According to hybrid DFT (HSE06), AgCu2SbS4 [I-42m] has a calculated direct band gap of 0.70 eV and a calculated band gap with SOC of 0.70 eV.
At the hybrid DFT (HSE06) level, tetragonal LiCuGa2Te4 [No. 82] shows a calculated direct band gap of 1.81 eV, a theoretical density of 5.22 g/cm3 and a decomposition energy (negative if stable) of 6 meV atom⁻¹.